Crystal; System; Method; Remark; Result
elemental silicon (Si); Ta interstitial, charge 0, spin 1/2, about C3v symmetry, nucleus: Si with 4 Si at 2.34 to 2.35 Å, 4.53 Å from the atom with the most spin, mean of 3 alike; HSE06; sensitive to the k-mesh; "net spin on the atom (in its Voronoi cell) 0.006 electrons; net s spin on the atom (in its PAW sphere) 0.002 electrons; net p spin on the atom (in its PAW sphere) 0.002 electrons"
second intermediate in the aqueous cleavage of the Ge-Si bond of Ge(OSiH3)3-SiH3 (a cluster model of SiGe under its native oxide) by HF2⁻; "3 further explicit waters, etchant at 1 mol/L, associative path; at this point: adduct"; B3LYP-D4/C-PCM; -; Ge-Si distance (bond to the leaving group) 2.409 Å
extra H atom at an interstitial site near the amorphous Al2O3/amorphous InGaZn4O7 interface; 2.2 Å into the amorphous InGaZn4O7 from interface 1, bonded to 1 O at charge +1, bonded to 2 Ga at charge -1; TASK; "one site in one model; shallow levels aren't counted"; stable charge across the gap of amorphous InGaZn4O7 1 e
bare Ru(0001) slab; "reaction SiH2(NEt2)2 → SiH2(NEt2)2* (between the inhibitors; SiH2(NEt2)2 = bis(diethylamino)silane) at a full inhibitor layer of (dimethylamino)trimethylsilane (bound by SiMe3(NMe2) → SiC5H14N* + ½ H2; 1.9 per nm²), 1.57 nm² cell, gas at 10 Pa"; transition-state theory on optB88-vdW//r²SCAN+rVV10; "not checked against measurements; from a constrained structure, not a true saddle; other bonds change too; the inhibitors move aside, over an unknown barrier; the top may be a constrained point on the way into the layer; with estimated vibrations"; "log10 of the net rate per site in s⁻¹, ignoring competing reactions (150 °C) -0.8; log10 of the net rate per site in s⁻¹, ignoring competing reactions (250 °C) -2.0; log10 of the net rate per site in s⁻¹, ignoring competing reactions (350 °C) -4.3"
stepwise complex formation [CuF3(H2O)]⁻ + F⁻ ⇌ [CuF4]²⁻ + H2O in water; -; PBE0-D3(BJ)/SMD//B3LYP-D4 with no outer waters; "the same calculation in ωB97M-V/SMD missed its lab check; the method's mean absolute error on like measurements is 8.8 log units"; log10 of the binding constant at 25 °C 6.8
dehydrated amorphous SiO2 surface exposing strained silicon atoms and bearing 1.4 free OH groups per square nanometer; "surface O atom (bonded to Si, and to In of the adsorbate; 0.8 Å below the adsorbate-free surface's top heavy atom) beside reacted InMe3 (split into C2H6In (on O) and CH3 (on Si)), coverage 0.69 per nm²"; r²SCAN on r²SCAN+rVV10 geometries; "one small patch, and a learned potential made the glass; the surface is metastable, as it has a lower form; other products may be lower"; "Bader charge of O (ground state) -1.48 e; Bader charge of O (with the core hole, counting its charge) -0.84 e"
β-Si3N4 (0001) surface with NH2 and NH densities of 6.0 and 6.0 nm⁻², respectively; "reaction N-H* + Si2Cl6 → N-SiCl3* + SiHCl3 (first ligand exchange; SiCl3 = trichlorosilyl), 1.50 nm² cell"; rev-vdW-DF2//r²SCAN+rVV10; not checked against measurements; "reaction energy (from the separated reactants to the separated products) -1.08 eV; reaction energy (from the separated reactants to the adsorbed products, before desorption) -1.49 eV; desorption energy of the gaseous product 0.40 eV"
atomic H adsorbed on 4H-SiC(000-1), with one H on each top C atom; coverage 1.02 per nm²; ωB97M-V//r²SCAN+rVV10; not checked against measurements; "adsorption energy (negative if bound) 0.03 eV; adsorption energy (against half a free H2 molecule) 2.39 eV"
gaseous ZrCp2Cl2⁺; doublet, cation of: dichlorobis(cyclopentadienyl)zirconium; ωB97X-D3(BJ); -; zero-point energy 4.687 eV
monoclinic β-Ga2O3 (C2/m) with 1.67% of the Ga atoms replaced by Ge (6.3×10²⁰ cm⁻³); periodic array of neutral dopants, site beside 4 O, at the undoped r2SCAN lattice, site symmetry m, no spin-orbit coupling; r2SCAN; "not checked against measurements; another form is close in energy, and other methods may prefer it"; Fermi level above the conduction band edge (undoped host with as many electrons in jellium) 0.840 eV
Si0.5Ge0.5(100)-(2×1), with one H on each dimer atom; etch step (*Si)2(*SiH)GeH + HCl(g) → (*Si)(*SiH)GeHCl + *SiH (HCl breaking the Ge-Si back bond), at a site where one Ge atom starts bonded to H at 1.54, Si at 2.40, Si at 2.41, Si at 2.44 Å, 1.22 nm² cell; RPBE//r²SCAN+rVV10; "r2SCAN+rVV10 missed its lab check on barriers; a lower path may exist; one random arrangement of the alloy; other bonds change too"; "activation barrier (from the adsorbed state) 1.79 eV; transition-state energy (relative to the separated reactants) 1.93 eV; reverse barrier (from an intermediate) 0.38 eV; overall barrier (largest rise from any state to a later one) 1.93 eV"
a-InGaZnO4 cooled at a rate of 3 × 10¹² K/s; "O atom (of a hydroxyl; neighbours Zn at 1.97 Å (which has 4 O), Zn at 1.99 Å (5 O); H at 0.972 Å; 0.97 Å from the defect) at interstitial H (charge +1; as a hydroxyl; nearest metals Zn at 2.4 Å, Zn at 2.5 Å, In at 2.7 Å, Ga at 2.7 Å and Zn at 2.8 Å)"; LAK with a full core hole on r²SCAN geometries; "such values missed their lab check; a learned potential made the glass; includes a lasting rearrangement of the glass"; "shift of the onset of the O K-edge absorption (relative to the same atom without the defect) 2.15 eV; shift of the centroid of the O K-edge absorption (relative to the same atom without the defect) 0.89 eV"